* Nb3Ta2HfN6 (space group #187), S at the N position (next to 6 Nb), 1 in 24: LDA density of states within about 0.4 eV of the Fermi level 0.241 states/eV per atom
* theta-Ga2Cu: PBEsol density of states within about 0.4 eV of the Fermi level 0.263 states/eV per atom
* HfNb7C6Si2 (space group P3m1), P substituting for C (site 2 of 6), 16.7% P: LDA+SOC density of states within about 0.4 eV of the Fermi level 0.427 states/eV per atom
* TcTl2F6 (space group #164), Pb at the Tl position, 1 in 6: v2-sregTM (remark: doubtful: the average over energy may be far from the value at the Fermi level itself, and can even change the other way) density of states within about 0.4 eV of the Fermi level 0.919 states/eV per atom
* Ti2ScBa3O9 (space group #164): rMS-RPBEl density of states within about 0.4 eV of the Fermi level 0.544 states/eV per atom, largest spin moment on one atom 0.000 μB
* Y3Fe2Ge7 (space group P2/m), neutral Fe vacancy, 24-atom cell: HISS density of states within about 0.4 eV of the Fermi level 0.375 states/eV per atom
* Cu3Au8 (space group #12), neutral missing Cu atom (next to 12 Au), 33-atom cell: PBEsol density of states within about 0.4 eV of the Fermi level 0.298 states/eV per atom
* GaTi2 (space group #139), Si at the Ga position, 1 in 9: HSE06 density of states within about 0.4 eV of the Fermi level 0.456 states/eV per atom
* CuBa2GeSi2 (space group #69), neutral missing Cu atom, 24-atom cell: HSE06 density of states within about 0.4 eV of the Fermi level 0.269 states/eV per atom
* Pd2TiHf3 (space group #99), neutral missing Pd atom (13-fold site), 24-atom cell: PBEsol density of states within about 0.4 eV of the Fermi level 0.787 states/eV per atom
* W4MoGe5Si5 (space group Cm), neutral W-on-Si antisite (site 4 of 5), 30-atom cell: HSE06 density of states within about 0.4 eV of the Fermi level 0.224 states/eV per atom
* Cu5Si (space group P-62m), neutral Cu vacancy (next to 10 Cu and 2 Si), 36-atom cell: vdW-DF2 density of states within about 0.4 eV of the Fermi level 0.331 states/eV per atom
* Pt2Si (diplatinum silicide) (space group #157), Zn at the Pt position (11-fold site), 1 in 18: r2SCAN density of states within about 0.4 eV of the Fermi level 0.143 states/eV per atom
* PtScMg (space group #157), Cd at the Mg position, 1 in 9: PBEsol density of states within about 0.4 eV of the Fermi level 0.749 states/eV per atom
* Cu2RhMg (space group #123), neutral interstitial H atom, 32-atom cell: PBEsol density of states within about 0.4 eV of the Fermi level 0.470 states/eV per atom
* Ga2La8Si (space group #2), neutral missing La atom (next to 1 Ga, 3 La and 2 Si), 33-atom cell: r2SCAN density of states within about 0.4 eV of the Fermi level 0.998 states/eV per atom